Computed values

r2SCAN+rVV10 run on InAlSe2 in I4/mcm, #140, (110) surface plane finished: work function = 4.6 eV
r²SCAN run on Sc5N4 in R-3m, #166, (10-14) surface plane finished: work function = 2.9 eV
r²SCAN run on Pd8CuAu2 in C2/m, #12, (51-1) surface plane finished: work function = 5.2 eV
r²SCAN run on Mg2Cu in Fddd, #70, (013) surface plane finished: work function = 3.9 eV